Simulation summary

When the (10$\bar{1}$1) face of RhCo (space group R$\bar{3}$m, No. 166) (thickness t = 9.0 Å) is calculated with LDA, the density of states within about 0.2 eV of the Fermi energy is 1.545 states/eV per atom, the spin polarisation near the Fermi level is -17.27 % and the largest on-site spin moment is 1.655 μB.
When the (11$\bar{2}$0) face of Sn$_{3}$CGe$_{2}$ (space group P3m1, No. 156) (thickness t = 6.1 Å) is calculated with PBE (remark: doubtful), the density of states within about 0.2 eV of the Fermi energy is 0.248 states/eV per atom.
When the (11$\bar{2}$0) face of WSiC$_{2}$ (space group P3m1, No. 156) (thickness t = 9.3 Å) is calculated with PBE, the density of states within about 0.2 eV of the Fermi energy is 0.346 states/eV per atom.
When a (001)-oriented film of ordered In$_{0.5}$Ga$_{0.5}$Bi (approx. thickness 15 Å, P instead of the outermost Bi) is calculated with PBE, the density of states within about 0.2 eV of the Fermi energy is 0.423 states/eV per atom.
We ran PBE on TiRuGe (space group P4/nmm) and found that its density of states within about 0.2 eV of the Fermi energy is 0.447 states/eV per atom.
When the (001) surface of β-MoGe2 (space group I4/mmm) (8.2 Å film) is calculated with PBE+rVV10L, the density of states within about 0.2 eV of the Fermi energy is 0.696 states/eV per atom.
When Li$_{2}$PdIn (space group F$\bar{4}$3m, No. 216) is calculated with LDA (VWN), the density of states within about 0.2 eV of the Fermi energy is 0.371 states/eV per atom and the mean Fermi speed is 8.800 10⁵ m/s.
When FePt$_{2}$Ni (space group P4/mmm, No. 123) is calculated with PBE, the density of states within about 0.2 eV of the Fermi energy is 1.110 states/eV per atom, the mean Fermi speed is 3.479 10⁵ m/s, the spin polarisation near the Fermi level is -45.70 % and the largest on-site spin moment is 2.960 μB.
When the (11-20) surface of rhombohedral Bi (space group R-3m) (4.6 Å film) is calculated with PBEsol, the density of states within about 0.2 eV of the Fermi energy is 0.298 states/eV per atom.
We ran PBEsol on the (001) face of rutile-type IrO$_{2}$ (thickness t = 7.9 Å) and found that its density of states within about 0.2 eV of the Fermi energy is 0.857 states/eV per atom.
When the (110) surface of Pt2GeSi (space group Pmc21) (9.3 Å film) is calculated with LDA, the density of states within about 0.2 eV of the Fermi energy is 0.280 states/eV per atom.
When the (10$\bar{1}$0) face of hcp Ag (space group P6$_{3}$/mmc, No. 194) (thickness t = 9.9 Å) is calculated with r2SCAN (remark: doubtful), the density of states within about 0.2 eV of the Fermi energy is 0.232 states/eV per atom.
When TaMo$_{2}$S$_{5}$Se (space group Cm, No. 8) is calculated with r²SCAN+rVV10, the density of states within about 0.2 eV of the Fermi energy is 0.294 states/eV per atom.
We ran r2SCAN on the (010) face of CoNiGeSi (space group P2$_{1}$/m, No. 11) (thickness t = 9.7 Å) and found that its density of states within about 0.2 eV of the Fermi energy is 0.406 states/eV per atom.
When the (110) face of fluorite-type LaH$_{2}$ (space group Fm$\bar{3}$m, No. 225) (thickness t = 9.9 Å) is calculated with LDA, the density of states within about 0.2 eV of the Fermi energy is 0.330 states/eV per atom.
We ran PBE on the (001) face of TiMo$_{2}$Si$_{6}$ (space group C222, No. 21) (thickness t = 19.5 Å) and found that its density of states within about 0.2 eV of the Fermi energy is 0.444 states/eV per atom.
When the (11$\bar{2}$0) face of ScV$_{2}$N$_{2}$Br (space group P$\bar{6}$m2, No. 187) (thickness t = 6.2 Å) is calculated with PBE, the density of states within about 0.2 eV of the Fermi energy is 0.714 states/eV per atom.
When the (111) face of gray tin (Sn) (H-terminated 15.1 Å slab) is calculated with PBEsol (remark: doubtful), the density of states within about 0.2 eV of the Fermi energy is 0.024 states/eV per atom.
When PdAg$_{2}$ZnAl$_{4}$ (space group Amm2, No. 38) is calculated with PBEsol, the density of states within about 0.2 eV of the Fermi energy is 0.238 states/eV per atom.
When the (111) face of VZn$_{3}$ (space group Pm$\bar{3}$m, No. 221) (thickness t = 8.7 Å) is calculated with LDA (VWN), the density of states within about 0.2 eV of the Fermi energy is 1.047 states/eV per atom.
We ran PBE+D2 on the (111) face of Ni$_{3}$Ga (space group Pm$\bar{3}$m, No. 221) (thickness t = 8.1 Å) and found that its density of states within about 0.2 eV of the Fermi energy is 1.003 states/eV per atom, its spin polarisation near the Fermi level is -38.93 % and its largest on-site spin moment is 0.300 μB.
When a nanosheet of In$_{2}$GaSeS$_{3}$ (space group P3m1, No. 156) (number of layers: 1) is calculated with PBEsol+D3(BJ), the density of states within about 0.2 eV of the Fermi energy is 0.413 states/eV per atom.
When the (010) face of PtNi$_{2}$Al$_{3}$ (space group Cmmm, No. 65) (thickness t = 18.5 Å) is calculated with PBE, the density of states within about 0.2 eV of the Fermi energy is 0.391 states/eV per atom.
When a sheet of Hg2PBr (space group R3m) (1 layer) is calculated with LDA, the density of states within about 0.2 eV of the Fermi energy is 0.130 states/eV per atom.
When Zr$_{2}$Ag (space group I4/mmm, No. 139) is calculated with PBE, the density of states within about 0.2 eV of the Fermi energy is 0.624 states/eV per atom and the mean Fermi speed is 4.073 10⁵ m/s.
When the (110) face of ordered Ta$_{0.5}$Nb$_{0.5}$C (space group P4/mmm, No. 123) (thickness t = 8.9 Å) is calculated with r²SCAN+D3(BJ) (remark: doubtful), the density of states within about 0.2 eV of the Fermi energy is 0.386 states/eV per atom.
When the (010) face of ordered PdGe$_{0.5}$Si$_{0.5}$ (space group P2$_{1}$/m, No. 11) (thickness t = 6.9 Å) is calculated with PBE, the density of states within about 0.2 eV of the Fermi energy is 0.360 states/eV per atom.
When the (110) face of α-Fe (thickness t = 4.0 Å) is calculated with PBE, the density of states within about 0.2 eV of the Fermi energy is 1.207 states/eV per atom, the spin polarisation near the Fermi level is -54.95 % and the largest on-site spin moment is 2.579 μB.
When the (100) face of W$_{2}$MoGe$_{2}$Si$_{4}$ (space group Fmm2, No. 42) (thickness t = 4.6 Å) is calculated with PBEsol, the density of states within about 0.2 eV of the Fermi energy is 0.664 states/eV per atom.
When the (10$\bar{1}$0) face of Ti$_{2}$NbAl$_{3}$ (space group P$\bar{3}$m1, No. 164) (thickness t = 15.6 Å) is calculated with PBE, the density of states within about 0.2 eV of the Fermi energy is 0.787 states/eV per atom.
We ran PBEsol on the (001) surface of CoPdSi2 (space group P21) (9.3 Å film) and found that its density of states within about 0.2 eV of the Fermi energy is 0.588 states/eV per atom.
We ran rev-vdW-DF2 on the (100) face of BaCu$_{2}$As$_{2}$ (space group I4/mmm, No. 139) (thickness t = 6.3 Å) and found that its density of states within about 0.2 eV of the Fermi energy is 0.522 states/eV per atom.